| formula | symmetry | case | theory | electron affinity (EA) [eV] |
|---|---|---|---|---|
| α-Cu₃V₂O₈ | P-1, No. 2 | (011) surface plane, Cu-terminated, with O beneath, from the bulk band edges | r2SCAN | 5.54 |